Task: estimate the LDA result for a free-standing 2D crystal of HfSnS2Se2 (space group C2/m) (layer count 1).
Answer: workfunction 6.12 eV